{"formula": "AlN (aluminum nitride)", "case": "substitutional beryllium impurity at the aluminum site complexed with a substitutional carbon impurity at the nitrogen site (Be_Al–C_N), charge +1, spin 1/2, about Cs symmetry, nucleus: Al with 4 N at 1.88 to 1.90 Å, 4.93 Å from the atom with the most spin, mean of 2 alike", "xc": "DD-PBE0 on HSE06 geometries", "remark": "this charge is never the stable one; the isotropic part lacks core polarization", "isotropic ²⁷Al hyperfine coupling a [MHz]": 7.32, "axial ²⁷Al hyperfine coupling b (A∥ = a + 2b) [MHz]": 1.10}